Simulation summary

a free-standing (101) film of 8 cation layers cut from polar orthorhombic (Pca21) HfO2, polar axis c, with 1 × (OH⁻ added on the positive face and H⁺ added on the negative face) per 36 Å² cell by one-shot HSE06 on r²SCAN+rVV10 orbitals and geometries (remark: not checked against measurements) -> surface energy (mean of both faces, relative to the crystal and free H2O at 0 K) 1.25 J/m2, energy relative to the bulk monoclinic (P21/c) phase and free H2O at 0 K 427.3 meV per cation, energy of the crystal that it was cut from relative to the bulk monoclinic (P21/c) phase 71.9 meV per cation, energy change from the bare film (per pair of charges put on the faces, taking up H2O, negative if favorable) -3.087 eV